Calculated properties

Within HSE06 ΔSCF on r2SCAN+rVV10 geometries, a Cl atom (in Cl3Zr; bonded to Zr; one of 3 alike) of reacted ZrCl4 (split into Cl3HOZr (with OH from the slab, on O) and Cl (on Ge)) on Ge(100)-(2×1), with one OH and one H on each dimer, and every OH on the same side of the row (coverage 0.78 per nm²) (remark: its lab check passed, but had no case like this; other products may be lower) is found to have a BE(Cl 2p3/2) relative to E_vac of the surface prior to adsorption (single-line experimental calibration) of 203.57 eV. B on Al's site next to interstitial N in wurtzite AlN (space group P63mc) (charge 0, spin 1/2, about Cs symmetry, nucleus: N with 1 N at 1.36 Å, 1 B at 1.51 Å and 3 Al at 2.07 to 2.29 Å, part of the defect and with the most spin) was studied in HSE06, where its isotropic ¹⁴N hfcc equals 23.8 MHz, its dipolar hyperfine coupling T of ¹⁴N (A∥ = A_iso + 2T) equals 31.4 MHz, its CQ(¹⁴N) equals -4.79 MHz, its electric field gradient asymmetry parameter equals 0.21, its ∫(ρ↑ − ρ↓) dV over the atom's Voronoi cell equals 0.580 electrons and its integrated s spin density inside the atomic PAW sphere equals 0.016 electrons. Within rev-vdW-DF2//r2SCAN+rVV10, acetic acid adsorbed on bare amorphous Al2O3 (coverage 0.90 per nm², reacted: split into C2H3O2 (on Al) and H (on O), 1 O-H bond opened) (remark: not checked against measurements; one small patch, and a learned potential made the glass; other products may be lower) is found to have an energy change on reactive adsorption of the gas-phase molecule (negative if exothermic) of -2.26 eV. Zinc-site barium (Ba_Zn) in ZnSe (zinc selenide) (chemical potentials referenced to the elemental phases) was studied in HSE06 (remark: not checked against measurements), where its formation energy (EF = Eg/2) equals -0.41 eV, its favoured charge state with the Fermi energy at the middle of the band gap equals 0.00 e, its E_form at the VBM (q = +2) equals -0.75 eV, its E_form at the VBM (q = +1) equals -0.59 eV and its E_form at the VBM (q = 0) equals -0.41 eV. An ordered monolayer of the sulfonic acid C12H26O3S (R-SO3H → RSO3* + H*, R = dodecyl, H* on a surface anion) on adsorbate-free rutile-type GeO2(110) was studied in r2SCAN+rVV10 on rev-vdW-DF2 geometries (remark: not checked against measurements; sensitive to the slab's thickness; a small difference, which magnifies errors), where its grafting energy per additional molecule between grafting densities of 2.80 and 3.74 nm⁻² (negative = favourable) equals -2.3 eV. Within r2SCAN molecular dynamics, one impact of a neutral 25 eV F atom on adsorbate-free Ru(0001) (incidence along the surface normal, impact parameter 0.77 Å with respect to first-layer Ru and 1.30 Å with respect to Ru at 2.0 Å depth, surface temperature 0 K, depth counted downward from the top host atom) (remark: one trajectory, not a mean) is found to have a projectile depth position (t = 0.5 fs) of -2.86 Å, a projectile depth position (t = 4.3 fs) of -2.23 Å, a projectile depth position (t = 8 fs) of -1.60 Å, a projectile depth position (t = 12.9 fs) of -0.91 Å, a projectile depth position (t = 18.4 fs) of -0.79 Å and a projectile depth position (t = 23.4 fs) of -0.89 Å. Within r2SCAN-D4/SMD//B3LYP-D4, Si–N bond scission by aqueous HF/H3PO4 in the SiN_x model cluster Si(NH2)F2-NHSiH3 (associative mechanism, 3 additional explicit waters, preformed etchant complex at 1 mol/L) (remark: this method missed its lab check) is found to have a G_rel of the 4th intermediate (adduct, 25 °C, separated reactants as reference) of -28.5 kJ mol⁻¹, a Gibbs energy of the fifth transition state relative to the separated reactants (Si-O forms, 25 °C) of -22.8 kJ/mol, a ΔG(INT5, adduct) at 25 °C relative to separated reactants of -88.3 kJ mol⁻¹, a Gibbs energy of the sixth transition state relative to the separated reactants (Si-N breaks and H transfer, 25 °C) of -43.7 kJ/mol and a product-complex free energy at 25 °C, referenced to the free reactants of -93.3 kJ mol⁻¹. Within rev-vdW-DF2//r2SCAN+rVV10, the reaction H2O(g) → O(surface) + H2(g) on monolayer-H-terminated 4H-SiC(000-1), one H per surface C atom, after adsorbing 1.0 O per nm² (in-plane supercell area: 0.98 nm2) (remark: r2SCAN+rVV10 missed its lab check on metals; a rebuilt layer, which a real surface needn't reach; on the hexagonally stacked one of this polytype's two terraces) is found to have a coverage-averaged reaction energy, 0 → this coverage of 0.53 eV. The aluminum-sulfur pair (Al_C–S_C) in cubic diamond (carbon) (lowest-energy structure taken separately for each charge) was studied in HSE06, where its ε(+1/0) − E_VBM at ΔV/V = -1.5% (hydrostatic) equals 4.059 eV, its ε(+1/0) − E_VBM at ΔV/V = +1.5% (hydrostatic) equals 3.931 eV, its defect level (+1/0) above Ev with -2% biaxial strain in the (001) plane, in the energetically preferred orientation equals 3.845 eV, its defect level (+1/0) above Ev with +2% biaxial strain in the (001) plane, in the energetically preferred orientation equals 3.304 eV, its Fermi level above EV at which the stable charge state changes between +1 and 0, for the lowest-energy defect orientation at -1% strain under uniaxial stress along [110] equals 3.946 eV and its Fermi level above EV at which the stable charge state changes between +1 and 0, for the lowest-energy defect orientation at +1% strain under uniaxial stress along [110] equals 3.712 eV. Within ωB97M-V/SMD//B3LYP-D4, the third transition state in the aqueous cleavage of the Ge-Si bond of Ge(OH)2-Si on an edge of a ten-atom cage cut from silicon and capped with H, as on a (100) face, with Si elsewhere (a cluster model of SiGe) by OH⁻ (3 further explicit waters, etchant at 1 mol/L, associative path; at this point: H transfer) is found to have an intrinsic atomic orbital partial charge on the central germanium atom of 1.32 e and a q_IAO(leaving Si) of -0.15 e. ZnSe (F-43m) with N on 1.56% of the Se sites (3.4×10²⁰ cm⁻³) (periodic array of neutral dopants, at the undoped r2SCAN lattice, no spin-orbit coupling) was studied in r2SCAN (remark: not checked against measurements), where its dopant scattering strength for holes 0.13 eV from the band edge at scattering vector 0.48 Å⁻¹, as rms matrix element times cell volume equals 15 eV Å³. Within r2SCAN+rVV10, a surface Si atom (bonded to Si and 2 Ge, and to F of the adsorbate; 0.5 Å below the adsorbate-free surface's top heavy atom) beside reacted F2 (split into 2 × F (on Si)) on p(2×2) asymmetric-dimer phase of clean Si0.5Ge0.5(100) (coverage 0.82 × 10¹⁴ cm⁻²) (remark: one random arrangement of the alloy; other products may be lower) is found to have a Si–Si bond length of 2.36 Å, a shortest Si–Ge bond length of 2.40 Å, a longest Si–Ge bond length of 2.47 Å and a surface–adsorbate Si–F bond length of 1.61 Å. Dissolved Hf in IrSi (iridium monosilicide) (space group Pnma) (chemical potentials bounded by the elemental phases or spontaneous vacancy formation, competing compounds not considered) was studied in optB86b-vdW on r2SCAN geometries (remark: the same calculation in r2SCAN missed its lab check), where its equilibrium activation energy Q for diffusion via Ir vacancies in the Ir-rich limit, measured from its lowest-energy site equals 5.01 eV and its equilibrium activation energy Q for diffusion via Ir vacancies in the Si-rich limit, measured from its lowest-energy site equals 2.74 eV. Within r2SCAN, InAs (indium arsenide) (space group F-43m) (fully relaxed (111)[11-2] shear deformation) is found to have a length of the most stretched In–As bond at 38.5% shear strain of 2.721 Å and a length of the most stretched In–As bond at 42% shear strain of 2.731 Å. a shorted ferroelectric capacitor whose RuO2(101) electrodes meet the P4mm PbZr0.5Ti0.5O3(001) film with their O planes (11 cation planes thick, ending in (Zr,Ti)O2, ordered alloy, rutile RuO2 strained to fit the film, abrupt single-domain model, at the interface that the polarization points toward) was studied in r2SCAN+rVV10 (remark: not checked against measurements; the electrode is strained by up to 5.5%; an electrode reconstructed; the film reconstructed here), where its height of the first electrode layer above the film's outermost cations equals 1.64 Å, its first-layer buckling of the electrode equals 0.22 Å, its total Bader charge in the interface-side half of the electrode slab equals -2.30 e/nm², its Bader atomic charge averaged over the film's outermost O atoms equals -1.23 e and its maximum height of the film's O atoms above its outermost cation plane equals 0.41 Å. The band of the antisymmetric C-H stretch of CH3 bonded to N (the higher in wavenumber of 2 such; 5 modes per cell) at the reacting site after the step Mg-O-H* + Hf(NMe2)4 → Mg-O-Hf(NMe2)3* + HNMe2 (earlier: MgCp2 binds at O-H and loses Cp as CpH, then H2O replaces the grafted group's Cp with OH, releasing CpH) on Q³ α-cristobalite SiO2(101) surface (4.9 SiOH nm⁻²) (slab model with a cell area of 1.6 nm²) was studied in r2SCAN+rVV10 (remark: not checked against measurements; the product may have lower forms), where its infrared intensity I⊥ (per cell, field perpendicular to the surface plane) equals 27 km/mol.